Computed values

Calculations on the neutral Au vacancy in rhombohedral AuAlS2 in R-3m (64-atom cell, from the pure elements) with r2SCAN+SOC (remark: doubtful: it includes the strain energy of another functional's geometry) yield a formation energy of 1.19 eV. With DFT-r2SCAN, we obtain for a neutral Ag-on-Y antisite in orthorhombic YAgHfS4 in Imma (28-atom cell, from the pure elements) a formation energy of 7.15 eV. With DFT (LDA), we obtain for a neutral Sr vacancy in Sr6Ga5N in R-3c (24-atom cell, from the pure elements) (remark: doubtful: it includes the strain energy of another functional's geometry) a formation energy of 1.97 eV. With PET-OMat-S (machine-learned potential), we obtain for a neutral Mn interstitial in tetragonal Ag2MnGeTe4 in I-42m (32-atom cell, from the pure elements) a formation energy of 1.00 eV.